| formula | symmetry | case | theory | remark | result |
|---|---|---|---|---|---|
| ScHg2Sn | I4/mmm | - | r²SCAN+rVV10 | - | magnetic moment 0.0 μB/atom |
| rubidium iron antimonide RbFe₄Sb₁₂ | Im3̄, cubic | double counting: fixed, bands: pbesol, kelvin: 600 | PBEsol+DMFT at 600 K with a fixed double counting, paramagnetic | - | paramagnet's gap by DMFT 0.0 eV; mass enhancement by DMFT 1.80; electronic heat capacity coefficient γ by DMFT, per formula unit 138.3 mJ/(mol K²); paramagnet's largest lasting local moment along one axis by DMFT 0.89 μB; largest instantaneous local moment along one axis by DMFT 1.83 μB |
| barium terbium telluride Ba₅TbTe₃ | P4/nmm, tetragonal | - | r²SCAN | - | formation energy -1.3 eV/atom |
| iron indium iridium sulfide FeInIrS₅ | C2/m, monoclinic | - | HSE06+D3 | - | theoretical band gap 2.1 eV |
| Co7Al | P-6m2 | - | r²SCAN | - | magnetic moment 1.4 μB/atom |
| Si3S4 | I-4m2 | - | r²SCAN+rVV10 | - | volume 21 Å³/atom |
| tantalum niobium selenide TaNb₂Se₅ | C222₁, orthorhombic | - | r²SCAN+rVV10 | the magnetic order is undecided | magnetic moment 0.1 μB/atom |
| ZrSnGe | P4/nmm | - | r²SCAN | - | density 7.30 g/cm³; energy above competing phases 190 meV/atom; cohesive energy 4.67 eV/atom; states at Fermi level 0.57 per eV per atom |
| zinc tungsten nitride ZnWN₂ | R3m, rhombohedral | (112̄0)-oriented surface | r²SCAN | - | ionization potential 4.2 eV |
| tantalum nitride Ta₃N₂ | P6₃/mcm, hexagonal | - | r²SCAN | - | volume 12 Å³/atom |
| magnesium zirconium oxide MgZr₂O₅ | Cmcm, orthorhombic | - | G₀W₀@r²SCAN | - | theoretical excess of the least direct gap over the band gap by G0W0, before the exciton 0.12 eV |
| intermetallic MnIrBe₂ | Fm3̄m, cubic | - | the RPA on a reaction (on r²SCAN's orbitals) | - | energy to give off solid Mn by the RPA 0.15 eV per Mn atom |
| Hf₂Ni₃Cu₄Cd₂Zn | P6₃mc, hexagonal | - | r²SCAN | the magnetic order is undecided | largest atomic moment 0.09 μB; magnetisation 0.02 T; size of the spin polarisation at Fermi level 2 %; lead of parallel spins over the best other order 1 meV per magnetic atom |
| barium titanium vanadium nitride Ba₃Ti₂VN₆ | P4/nmm, tetragonal | - | r²SCAN | - | largest atomic moment 0.63 μB; magnetisation 0.00 T; size of the spin polarisation at Fermi level 0.00 %; lead of parallel spins over the best other order -18 meV per magnetic atom |
| Co6PtAl | R-3m | - | r²SCAN | - | magnetic moment 1.5 μB/atom |
| Li₂Mo₄O₄(OH)N₃ | C2/m, monoclinic | - | r²SCANh | - | magnetic moment 0.0 μB/atom |